Simulation summary

At the rev-vdW-DF2 level, the reaction cyclo[CCCHCHCHCH]* → CCHCHCHCHC* on Ru(10-15) (remark: not checked against measurements) shows a reaction energy (each species adsorbed separately) of -0.65 eV.
According to r2SCAN+rVV10, the reaction MoO2Cl2 → MoOCl2* + O* at a full inhibitor layer of HCOOH (bound by HCOOH → CHO2* + ½ H2; 7.2 per nm²) on bare molybdenum(110) (simulation cell cross-section 1.54 nm²) (remark: not checked against measurements) has a reaction energy (from the separated reactants to the adsorbed products) of -0.92 eV.